La4Se5S [Pm] / r2SCAN (remark: without LO-TO splitting) / highest-frequency Γ mode without LO–TO splitting: 278 cm^-1
Ba4SSe3 [Pmmm, orthorhombic] / PBEsol / frequency of the lowest Γ-point optical mode (negative values denote imaginary frequencies): 54.00 cm^-1 / mean high-frequency relative permittivity: 5.373 / average κ_L at 300 K: 4.533 W/m·K / κ_l,avg (300 K, no isotope scattering): 4.576 W/m·K / mean long-wavelength refractive index: 2.318